Calculated properties

Q: What does DFT (LDA) give for a rutile TiO2 supercell (8 formula units) containing 1 interstitial H plus 1 Al substituting for Ti (film orientation: (101), in-plane lattice: clamped to SnO2, space group: P1, configuration: lowest in energy found, axes: ideal rutile cell) (remark: not checked against measurements; for one orientation of the dopants; the film keeps a shear from its dopants' order)?
A: The length of lattice vector a is 4.793 Å, the unit-cell dimension b is 4.647 Å and the unit-cell dimension c is 2.889 Å.